Calculated properties

We ran GGA-PBEsol on rhombohedral PtCo3SiS2 (R-3m) (at 20 gigapascals) and found that its total magnetic moment per atom is 0.21 Bohr magnetons per atom.
We ran revPBE on tetragonal CaPbS2 (P4/mmm) and found that its formation energy is -1.28 eV atom⁻¹.
We ran GGA-PBEsol on antiperovskite MnFe3N (under uniaxial strain of -1% in the [110] direction) and found that its atomic volume is 10.5 Å^3/atom.
We ran PET-MAD-S 1.6 (machine-learned potential) on orthorhombic TiNbSi2 (Immm) (ε_biax = +0.5% in the (001) plane) and found that its atomic volume is 15.2 Å^3/atom.
When ScRe5Sn2C2 (I4/mmm) is calculated with LDA, the N(E) within ~0.2 eV of EF is 0.879 states/eV per atom.
We ran RPBE on trigonal Co2CuIn (P3m1) (lattice parameters set to Co2CuAl values) and found that its total magnetic moment per atom is 0.75 Bohr magnetons per atom.
When orthorhombic HfNb3O8 (Immm) (ε_biax = -2.4% in the (001) plane) is calculated with r²SCAN, the d_max from Nb to its first coordination shell is 2.140 Å and the strain component in the direction normal to (001) is 0.968 %.
When Ni3Si (Pm-3m) (on the lattice of Ni3Ge) is calculated with GGA-PBE (remark: doubtful), the N(E) within ~0.2 eV of EF is 0.509 states/eV per atom.
When cubic Ge5C3 (P-43m) (under uniaxial strain of +2% in the [001] direction) is calculated with r²SCAN, the E_strain is 3.601 meV per atom and the uniaxial stress (tension positive) is 4.180 GPa.
We ran SCAN on monoclinic MnBiS2Cl (C2/m) (ε_biax = +3% in the (001) plane) and found that its largest on-site spin moment is 4.486 Bohr magnetons.
We ran SevenNet-0 (machine-learned potential) on hexagonal HfNbN2 (P-6m2) and found that its c44 is 117.1 GPa, its Hill-averaged Poisson ratio is 0.352, its longitudinal acoustic velocity (polycrystalline average) is 6.162 km s⁻¹, its isotropic aggregate VS is 2.944 km s⁻¹ and its Debye temperature ΘD from the average sound velocity is 439.8 K.
We ran GGA-PBEsol on rhombohedral HgSbO2 (R-3m) (remark: doubtful: it relaxed to a cell whose proportions differ from the given one's by over 8%; without LO-TO splitting) and found that its highest phonon wavenumber at q = 0 (without LO–TO splitting) is 367 1/cm.